Simulation summary

Compound & Symmetry & Theory & Result \\
\hline
PmCuMgSe3 & P21/m & r2SCAN shifted to the HSE06 gap & static refractive index n(0) 2.72; ion-clamped dielectric constant 7.39; refractive index at 589 nm 3.01; long-wavelength refractive-index anisotropy 0.168; double refraction for 589 nm light 0.209; direct optical absorption onset E_onset at 1 μm⁻¹ 2.00 eV \\
Li4Ni3Fe3Sn2O16 & Cm & r2SCAN+U & tin 5p occupation number per atom 0.9; occupied Sn 5p band center relative to the valence band maximum -4.71 eV; oxygen 2p occupation number per atom 5.1; occupied O 2p band center relative to the valence band maximum -3.33 eV \\
C6H20Br2N2O2 & P-1 & r2SCAN+rVV10 & main component V_zz of the EFG tensor at O -13.5 ×10²¹ V/m²; O quadrupolar asymmetry parameter η_Q 0.76; absolute value of the nuclear quadrupole coupling constant of oxygen 8.38 MHz; highest NQR transition frequency for O 2.31 MHz; main component V_zz of the EFG tensor at N -3.15 ×10²¹ V/m²; N quadrupolar asymmetry parameter η_Q 0.10 \\
niobium platinum silicide NbPtSi & Pnma & r2SCAN meta-GGA & imaginary part of the interband dielectric function at 3 eV 16; imaginary part of the interband dielectric function at 5 eV 11 \\